(H3O)Ga(H5O2)F5·2H2O (Pc) by r²SCAN → r2SCAN band gap before spin-orbit correction 6.40 eV
Sr5PoSe4 (I4/m) by r²SCAN → r2SCAN band gap before spin-orbit correction 2.41 eV
RbBiSnS3 (P21/m) by r²SCAN → r2SCAN band gap before spin-orbit correction 1.56 eV
KIn2Br3 (I4/mmm) by r²SCAN → r2SCAN band gap before spin-orbit correction 1.84 eV
In2AlSb3 (I-4m2) by r²SCAN → r2SCAN band gap before spin-orbit correction 0.70 eV
Cs2AgVS4 (Fddd) by r²SCAN → r2SCAN band gap before spin-orbit correction 1.62 eV
MgCd5As2Cl6 (P-3m1) by r²SCAN → r2SCAN band gap before spin-orbit correction 2.22 eV
HfP2S6 (Fdd2) by r²SCAN → r2SCAN band gap before spin-orbit correction 2.60 eV
Ba2SiSe3S (P21/m) by r²SCAN → r2SCAN band gap before spin-orbit correction 2.91 eV
Sr2CdZnO2S2 (P3m1) by r²SCAN → r2SCAN band gap before spin-orbit correction 2.60 eV
CaMoO3(SeO3) (P-1) by r²SCAN → r2SCAN band gap before spin-orbit correction 2.46 eV
Os2As3P (Pm) by r²SCAN → r2SCAN band gap before spin-orbit correction 0.79 eV
C4H10N14O3 (P-1) by r²SCAN → r2SCAN band gap before spin-orbit correction 2.53 eV
Mg2CoH5 (I4mm) by r²SCAN → r2SCAN band gap before spin-orbit correction 0.19 eV; vs measured: Mg2CoH5 (P4/nmm): band gap = 2.0 eV (empty Mg p-states to valence band edge, X-ray absorption and emission)
RbAgYCl5 (C2/c) by r²SCAN → r2SCAN band gap before spin-orbit correction 3.87 eV
Cs3LaAc2O6 (C2/m) by r²SCAN → r2SCAN band gap before spin-orbit correction 2.89 eV